compound  system  functional  D(E) averaged from about 0.4 eV below to about 0.4 eV above EF [states/eV per atom]
tetragonal IrV  molybdenum substituting for iridium, 1 in 16  DFT (PBEsol)  1.003